Simulation summary

LaO2 [Fm-3m, #225] by MS1 (remark: doubtful: a missing or small moment may come from starting with too little spin, or none) → density of states within about 0.2 eV of the Fermi energy 1.917 states/eV per atom, mean Fermi speed 1.608 10⁵ m/s, relative energy vs. the C2/m polymorph 386.0 meV/atom
PtNi7 [Cmmm] by PBEsol → magnetic moment 0.60 μ_B/atom